DFT results

At the r2SCAN level, the Zn–Ga complex (Zn_Ga–Ga_As) in zinc-blende gallium arsenide (charge state -1) shows an average partial charge from Bader analysis of 3 arsenic atoms 5.1 Å away from the defect center of -0.66 e.